First-principles data

GeSi3O8 (space group C2), neutral Si vacancy (site 2 of 2), 24-atom cell, from the pure elements; PBE (remark: doubtful: it includes the strain energy of another functional's geometry); defect formation enthalpy ΔH_f 14.42 eV